First-principles data

Crystal & Space group & Method & Formation energy [eV/atom] \\
\hline
Hf3Ir2Cu & P4/mmm & PBEsol & -0.64 \\